Computed values

RbMnCrS2 (space group Cccm) by r²SCAN -> density 3.83 g/cm^3, energy relative to the most stable decomposition products 17 meV atom⁻¹, cohesive energy (E_coh) 3.77 eV/atom
gallium monoiodide (space group Pnma) by r2SCAN+rVV10 -> density 5.21 g/cm^3, energy relative to the most stable decomposition products 69 meV atom⁻¹, cohesive energy (E_coh) 2.54 eV/atom
hexagonal Sb2Te (space group P-3m1) by r2SCAN+rVV10 -> density 6.46 g/cm^3, energy relative to the most stable decomposition products 5 meV atom⁻¹, cohesive energy (E_coh) 2.77 eV/atom, electronic density of states at the Fermi level N(E_F) 0.05 per eV per atom
sodium antimonide (space group Cmcm) by PBE -> density 2.61 g/cm^3, energy relative to the most stable decomposition products 97 meV atom⁻¹, cohesive energy (E_coh) 1.83 eV/atom, electronic density of states at the Fermi level N(E_F) 0.00 per eV per atom [lab value: Na3Sb (hexagonal, P63/mmc): density 2.67 g/cm³ (calculated from crystal structure)]
LiLa2RuO6 (space group P21/c) by PBE -> density 6.33 g/cm^3, energy relative to the most stable decomposition products -33 meV atom⁻¹, cohesive energy (E_coh) 6.00 eV/atom
CuNi2O2(BO3) (space group P2/m) by r²SCAN -> density 5.52 g/cm^3, energy relative to the most stable decomposition products 22 meV atom⁻¹, cohesive energy (E_coh) 5.19 eV/atom, electronic density of states at the Fermi level N(E_F) 0.15 per eV per atom
monoclinic manganese metavanadate by r2SCAN+U+rVV10 -> density 4.22 g/cm^3, energy relative to the most stable decomposition products -33 meV atom⁻¹
MgCoSi (space group P4/nmm) by r²SCAN -> density 4.26 g/cm^3, energy relative to the most stable decomposition products 1 meV atom⁻¹, cohesive energy (E_coh) 4.02 eV/atom, electronic density of states at the Fermi level N(E_F) 0.39 per eV per atom
Ca2Ag11Al6 (space group R-3m) by r²SCAN -> density 6.77 g/cm^3, cohesive energy (E_coh) 3.20 eV/atom, electronic density of states at the Fermi level N(E_F) 0.27 per eV per atom
uranium diboride (space group P6/mmm) by r²SCAN -> density 12.90 g/cm^3, energy relative to the most stable decomposition products -128 meV atom⁻¹, cohesive energy (E_coh) 6.55 eV/atom, electronic density of states at the Fermi level N(E_F) 0.66 per eV per atom [lab value: density 12710 kg/m³, cohesive energy 430.3 kcal/mol (derived from formation enthalpy at 298 K)]
Pd3Cu4Be8 (space group I4/mmm) by r²SCAN -> density 7.03 g/cm^3, energy relative to the most stable decomposition products 41 meV atom⁻¹, cohesive energy (E_coh) 4.15 eV/atom, electronic density of states at the Fermi level N(E_F) 0.31 per eV per atom
potassium superoxide (space group C2/c) by r²SCAN -> density 2.05 g/cm^3, energy relative to the most stable decomposition products 56 meV atom⁻¹, cohesive energy (E_coh) 3.07 eV/atom [lab value: KO2 (I4/mmm): density 2.14 g/cm³]
H2Cl2O5 (space group P1) by r2SCAN+D4 -> density 2.06 g/cm^3
NiFeVO4 (space group Pnma) by r2SCAN+U -> density 5.14 g/cm^3, energy relative to the most stable decomposition products 101 meV atom⁻¹
tetragonal sodium thiophosphate (space group P-421c) by PBE -> density 2.15 g/cm^3, energy relative to the most stable decomposition products -38 meV atom⁻¹, cohesive energy (E_coh) 3.26 eV/atom [lab value: Na3PS4 (cubic, I-43m): density 2.2 g/cm³ (approximate value)]
C40 chromium disilicide (space group P6222) by r²SCAN -> density 5.17 g/cm^3, energy relative to the most stable decomposition products 21 meV atom⁻¹, cohesive energy (E_coh) 4.52 eV/atom [lab value: density 4.99 g/cm³ (298 K, X-ray density)]
Ag2TeS3 (space group Cc) by r2SCAN+rVV10 -> density 5.39 g/cm^3, energy relative to the most stable decomposition products -5 meV atom⁻¹, cohesive energy (E_coh) 3.10 eV/atom
Li4Ga3H12(BH4) (space group P1) by r²SCAN -> density 1.72 g/cm^3, cohesive energy (E_coh) 2.63 eV/atom
potassium hexafluorotantalate (space group Fm-3m) by PBE -> density 2.82 g/cm^3, energy relative to the most stable decomposition products -70 meV atom⁻¹, cohesive energy (E_coh) 5.29 eV/atom
AgBiOS (space group P4/nmm) by r2SCAN+rVV10 -> density 8.63 g/cm^3, energy relative to the most stable decomposition products 0 meV atom⁻¹, cohesive energy (E_coh) 3.66 eV/atom
Tl2PdI4 (space group P21/c) by r2SCAN+rVV10 -> density 6.84 g/cm^3, cohesive energy (E_coh) 2.64 eV/atom
Hf2NiZn (space group Fm-3m) by r²SCAN -> density 11.85 g/cm^3, energy relative to the most stable decomposition products 119 meV atom⁻¹, cohesive energy (E_coh) 4.97 eV/atom, electronic density of states at the Fermi level N(E_F) 0.46 per eV per atom
strontium metatantalate (space group Pbam) by r²SCAN -> density 7.54 g/cm^3, energy relative to the most stable decomposition products 25 meV atom⁻¹, cohesive energy (E_coh) 7.13 eV/atom
AgZnVO4 (space group Pc) by PBEsol -> density 4.57 g/cm^3